According to r2SCAN + T-matrix and Boltzmann transport, K substituting for Si in 4H-SiC (4H, Si(k) site, charge state +1, 2 unpaired electrons, free-carrier scattering neglected, defect concentration 1 × 10²⁰ cm⁻³) (remark: this method missed its lab check on dopants that give free carriers; the defect's scattering is probably a little low; leaves out scattering by the defect's spin or reorientation) has a lattice thermal conductivity at 300 K (perpendicular to c) of 169 W/(m K) and a lattice thermal conductivity at 300 K (along c) of 149 W/(m K). At the r2SCAN+rVV10 level, tetragonal (P42/nmc) HfO₂ co-doped with 12.5 at.% Sc and 6.25 at.% Mo (cation basis) (0 GPa, Hf₂₆Sc₄Mo₂O₆₄ quasirandom supercell, single configuration) (remark: this method missed its lab check; the tetragonal cell is distorted, and is tetragonal only on average) shows an energy relative to the polar Pca21 phase of 26.9 meV per formula unit. At the rev-vdW-DF2 level, an ordered monolayer of the carboxylic acid C19H38O2 (R-COOH → RCOO* + H*, R = octadecyl, H* on a surface anion) on pristine α-Al₂O₃(1-102) (molecular coverage 2.74 nm⁻², 2 per periodic cell) (remark: this kind of calculation missed its lab check; such tilts were far too large) shows a mean tilt of the tails from the surface normal of 61.5 degrees. According to PBEsol on HSE06 geometries, an O vacancy with added 2 F (charge 0; at the interface; nearest its centre are F at 1.0 Å, Hf at 1.6 Å and F at 1.7 Å) in a stack of orthorhombic Hf₀.₅Zr₀.₅O₂(100)/amorphous SiO₂ stack (remark: atoms' shifts narrowly missed their lab check; one small model of the interface; the alloy is an ordered stand-in) has an initial-state Hf 4f binding-energy shift caused by the defect (one atom 1.6 Å from the defect's centre) of -0.25 eV, an initial-state O 1s binding-energy shift caused by the defect (one atom 2.4 Å from the defect's centre) of -0.20 eV, an initial-state O 1s binding-energy shift caused by the defect (one atom 2.5 Å from the defect's centre) of -0.02 eV, an initial-state O 1s binding-energy shift caused by the defect (one atom 2.7 Å from the defect's centre, the lower in value of 2 sorts there) of 0.04 eV, an initial-state O 1s binding-energy shift caused by the defect (one atom 2.7 Å from the defect's centre, the higher in value of 2 sorts there) of 0.23 eV and an initial-state Si 2p binding-energy shift caused by the defect (one atom 2.7 Å from the defect's centre) of 0.19 eV. According to r2SCAN on HSE06 geometries, Cd substituting for Ga neighboring Zn substituting for Ga in alpha-GaN (charge 0, spin 1, about C1 symmetry, nucleus: Ga with 4 N at 1.94 to 1.95 Å, 4.77 Å from the atom with the most spin) has a quadrupole coupling eQVzz/h of ⁶⁹Ga of 8.22 MHz and a net spin on the atom (in its Voronoi cell) of -0.003 electrons. At the PBEsol on r2SCAN+rVV10 geometries level, a slab of Pca2_1 Hf₀.₅Zr₀.₅O₂(111) in contact on both sides with the (111) surface of short-circuited platinum electrodes (6 cation planes thick, ordered alloy, fcc Pt strained to fit the film, abrupt single-domain model, polarization counted from cubic fluorite, with Nb in place of all the outermost cations and 1/2 O added for each outermost cation at its top interface, polarized away from the top interface) (remark: not checked against measurements; an electrode reconstructed; an electrode reconstructed in the reference capacitor) shows a shift of the top interface's electron barrier from the stoichiometric interface's of -0.36 eV. At the r2SCAN level, a Ga atom (bonded to 5 O; 3.82 Å from the defect) at an O vacancy holding two H (charge +2; as one H on metal and a hydroxyl; the missing O was bonded to 3 Ga; nearest metals Ga at 1.8 Å, Ga at 2.1 Å, Ga at 2.1 Å, Ga at 3.1 Å and Ga at 3.6 Å) in amorphous InGaO_x (In/Ga = 1/5) (remark: not checked against measurements; a learned potential made the glass; without the cell's charged background, about 0.2 eV higher per unit of positive charge; with the core hole its sign may differ) shows an initial-state Ga 1s binding-energy shift (relative to its element's mean in the defect-free film) of 0.10 eV and an initial-state Ga 1s binding-energy shift (relative to the same atom without the defect) of 0.14 eV. At the HSE06 level, O-deficient site (V_O) with added N close to the a-HfO₂/a-Al₂O₃ interface (a-Al₂O₃ side of interface 1, d = 0.1 Å) (remark: one site in one model) shows a net spin moment (charge state +2) of 1 μB, a length of the N atom's shortest bond, to O (charge state +2) of 1.338 Å, an intrinsic atomic orbital (IAO) charge of the N atom (charge state +2) of -0.32 e and a largest Hirshfeld spin of one atom, on N (charge state +2) of 0.56 μB. According to r2SCAN+rVV10 with HSE06 band edges, Br substituting for Te in ordered Mg₀.₇₅Cd₀.₂₅Te (P-43m) (ordered alloy, under the most favorable growth conditions for the defect, Δμ_Br = -2.05 eV and Δμ_Te = -1.03 eV relative to the elemental phases) (remark: not checked against measurements) has a formation energy with Fermi level at valence band top (charge +1) of -0.69 eV and a formation energy with Fermi level at valence band top (charge -1) of 4.16 eV. At the r2SCAN ΔSCF on r2SCAN+rVV10 geometries level, a surface Zr atom (bonded to 6 O, and to N of the adsorbate; 1.4 Å below the adsorbate-free surface's top heavy atom) beside intact adsorbed Zr(NMe2)4 on (-111)-oriented monoclinic ZrO₂ after surface hydroxylation (4.5 × 10¹⁴ OH/cm² in bridging sites) (areal coverage of 0.75 per square nanometer) (remark: its lab check passed, but had no case like this; a bond of the surface opens; less sure for a transition metal in a compound) shows a core-level Zr 3d5/2 binding-energy shift (relative to the substrate's own line) of -0.09 eV, an initial-state part of the Zr 3d5/2 shift (relative to the substrate's own line) of -0.05 eV and a final-state (screening) part of the Zr 3d5/2 shift (relative to the substrate's own line) of -0.04 eV. According to r2SCAN + T-matrix and Boltzmann transport, Pb on In's site in bixbyite In2O3 (Ia-3) (C2-symmetric In site, charge +1, no free-carrier scattering, 1e20 defects/cm³, 300 K, relaxation-time approximation) (remark: this method missed its lab check on dopants that give free carriers; the defect's scattering is probably a little low) has a phonon frequency (below which 50% of the heat is carried) of 1.5 THz and a phonon mean free path (below which 50% of the heat is carried) of 120 nm. According to r2SCAN+rVV10, an O atom (bonded to H and C, and to Ga of the surface; donating an H bond to O) of intact adsorbed iPrOH on clean β-Ga₂O₃(010) surface (areal coverage of 0.73 per square nanometer) (remark: the surface is metastable, as it has a lower form) has a bond length O-H of 1.04 Å, a bond length O-C of 1.47 Å, a bond length O-Ga (to the surface) of 1.94 Å, a hydrogen-bond length from H to its acceptor (donated to O) of 1.50 Å and a height above the adsorbate-free surface's top heavy atom of 1.3 Å.